DFT results

Q: What does HSE06 hybrid DFT give for thallium titanium oxide (Tl$_{2}$TiO$_{3}$) (space group P2$_{1}$/m, #11)?
A: The computed band gap E$_{g}$ is 2.2 eV.

Task: estimate the r2SCAN+rVV10 result for ZnSe2 (space group P42/m).
Answer: computed band gap E$_{g}$ 0.9 eV

Task: estimate the HSE06 hybrid DFT result for AgGa$_{2}$O$_{4}$H (space group Pmn2$_{1}$, #31).
Answer: computed band gap E$_{g}$ 2.9 eV

Task: estimate the HSE06 hybrid DFT result for trigonal ZnB4N4 (space group No. 157).
Answer: computed band gap E$_{g}$ 1.2 eV

Task: estimate the DFT (PBEsol) result for copper tungsten molybdenum oxide (Cu$_{2}$WMoO$_{8}$) (space group P$\bar{1}$, #2).
Answer: computed band gap E$_{g}$ 0.5 eV

Q: What does HSE06 hybrid DFT give for copper magnesium hafnium oxide (Cu$_{2}$MgHfO$_{4}$) (space group P2/m, #10)?
A: The computed band gap E$_{g}$ is 3.4 eV.

Q: What does HSE06 hybrid DFT give for Tl2UO4 (space group Cmce)?
A: The computed band gap E$_{g}$ is 3.1 eV.

Q: What does r2SCAN meta-GGA give for TaMn4Cu27 (space group R3m)?
A: The computed band gap E$_{g}$ is 0.0 eV.

Q: What does an optimally tuned hybrid with spin-orbit coupling give for BeSnP2 (space group I-42d)?
A: The computed band gap E$_{g}$ is 1.6 eV.

Task: estimate the r2SCAN meta-GGA result for nickel gallium telluride (Ni$_{5}$GaTe$_{2}$) (space group I4/mmm, #139).
Answer: computed band gap E$_{g}$ 0.0 eV

Q: What does HSE06 hybrid DFT give for Sr$_{3}$P$_{2}$H$_{4}$ (space group C2/m, #12)?
A: The computed band gap E$_{g}$ is 1.7 eV.

Q: What does r2SCAN meta-GGA give for Ir$_{2}$PtSn$_{3}$ intermetallic (space group P6$_{3}$/mcm, #193)?
A: The computed band gap E$_{g}$ is 0.0 eV.